Calculated properties

PBE gives CrO4Re (Immm, #71) (under uniaxial strain of +1.5% in the [001] direction) a lattice constant a of 5.629 Å, a lattice constant b of 6.569 Å, a lattice constant c of 6.907 Å, a density of 7.860 g/cm³, a mean distance to the nearest neighbour of 1.938 Å and a shortest distance from Cr to its first shell of neighbours of 1.913 Å.
r2SCAN gives HfNb3O8 (Pmmm) (-0.8% biaxial strain in the (001) plane) a longest distance from Hf to its first shell of neighbours of 2.066 Å and a strain normal to the (001) plane of 0.397 %.
PBEsol gives CuTi (R-3m, #166) a density of states within about 0.2 eV of the Fermi level of 1.116 states/eV per atom and a mean Fermi velocity of 3.477 10⁵ m/s.
EAM (force field) predicts that Co6NiPt (P4/mmm, #123) has a volume of 11 Å³ per atom.
r²SCAN+D3(BJ) gives CuGaLi6 (P-6m2, #187) a density of states within about 0.2 eV of the Fermi level of 0.351 states/eV per atom.
SevenNet-0 (machine-learned potential) predicts that BCNb4P2 (P-3m1, #164) has a volume of 14 Å³ per atom.
PBE gives S2TlY (R-3m, #166) a density of 5.620 g/cm³, a mean distance to the nearest neighbour of 2.882 Å, a lattice constant a of 4.029 Å, a lattice constant c of 22.53 Å and a mean distance from the Tl site to its 6 nearest neighbours of 3.251 Å. When it is measured, a = 4.04, c = 22.47 Å (alpha-NaFeO2 type).
PBE predicts that CO4Sn (I-4, #82) has a volume of 13 Å³ per atom.
PBEsol predicts that ErTe2Tl (R-3m, #166) has a lattice constant a of 4.386 Å, a lattice constant c of 23.44 Å, a density of 7.997 g/cm³ and a mean distance to the nearest neighbour of 3.130 Å. Experimentally, it has a = 4.43, c = 24.24 Å (α-NaFeO2 type) and a density of 7.58 g/cm³ (α-NaFeO2 type, X-ray density).
PET-MAD-S 1.6 (machine-learned potential) predicts that NaCl-type cesium fluoride (+3% biaxial strain parallel to (001)) has an energy relative to the unstrained cell of 7.500 meV/atom and a mean in-plane stress, positive in tension of 1.343 GPa.
PBE+D3 predicts that CsH2NaO2 (Pm, #6) (remark: doubtful) has a hole mass (harmonic mean over directions) of 1.855 m_e.
PBE gives CaO6PbZr2 (Amm2, #38) a volume of 14 Å³ per atom.
PBE gives CuI2P2Ru2 (F-43m, #216) (under uniaxial strain of +1% in the [111] direction) a lattice constant a of 10.64 Å, a density of 6.406 g/cm³, a mean distance to the nearest neighbour of 2.373 Å and a shortest distance from P to its first shell of neighbours of 2.311 Å.
PBEsol predicts that Pt2Rh (P-3m1, #164) has a resistivity times mean free path, ρλ (in the basal plane) of 3.474 10⁻¹⁶ Ω m² and a resistivity times mean free path, ρλ (along c) of 3.723 10⁻¹⁶ Ω m².
LDA predicts that ReTe4Ti (P-6m2, #187) (remark: doubtful) has a largest spin moment on one atom of 0.000 μB.
PBE gives SSeZn2 (P3m1, #156) (+3% biaxial strain parallel to (0001)) an energy relative to the unstrained cell of 14.59 meV/atom and a mean in-plane stress, positive in tension of 3.495 GPa.